Simulation summary

Formula	Symmetry	System	Functional	Remark	Result
CdZnPt2F12	P-1	ε_biax = -4.5% in the (001) plane	GLLB-SC	doubtful	hole mass (harmonic mean over directions) 4.616 m_e
Hf2ZrNbS8	P-4m2	-	MACE-MPA-0 (machine-learned potential)	-	lowest optical phonon at the zone centre (negative if imaginary) -26.68 cm⁻¹
NiVAsO6	Cc	-	SevenNet-l3i5 (machine-learned potential)	-	shear modulus (Hill average) 30.23 GPa; Young's modulus (Hill average) 77.07 GPa; Poisson's ratio (Hill average) 0.275; longitudinal speed of sound in a polycrystal 5.039 km/s; transverse speed of sound in a polycrystal 2.808 km/s; elastic Debye temperature 390.9 K
GaF3	R-3c	fixed CrF3 cell	PBEsol	-	mean distance to the nearest neighbour 1.900 Å; mean distance from the Ga site to its 6 nearest neighbours 1.900 Å
SnSi5Ge6	Pmm2	+1.5% [010] uniaxial strain	PBEsol	-	longest distance from Ge to its first shell of neighbours 2.625 Å; mean transverse strain -0.335 %
La2CdMoO6	R-3	-	MACE-MPA-0 (machine-learned potential)	-	volume 14.3 Å³/atom
CaMnO2	I41/amd	-	HSE06	-	magnetic moment 0.00 μB/atom
Cd3ZnSe4	P3m1	-	WC	-	theoretical band gap 0.69 eV
Hf2ZrS6	P-3m1	+0.75% [1-100] uniaxial strain	PBE+D3(BJ)	-	volume 21.8 Å³/atom
Fe6CoPt	P4/mmm	under uniaxial strain of -3% in the [110] direction, other dimensions fixed	PBE	-	theoretical band gap 0.00 eV
CsCl-type RhAl	-	-	PBEsol	doubtful	mean Fermi velocity 5.151 10⁵ m/s
Co3Ag	I4/mmm	spins ferromagnetic	LAK	-	magnetic moment 1.47 μB/atom